formula & symmetry & system & theory & mean nearest-neighbour distance [Å] & vertical distance between the top and bottom atoms [Å] & a [Å] & b lattice parameter [Å] \\
\hline
orthorhombic ordered GeS$_{0.5}$Se$_{0.5}$ & No. 26 & nanosheet, 1L & rev-vdW-DF2 & 2.468 & 2.504 & 3.831 & 4.284 \\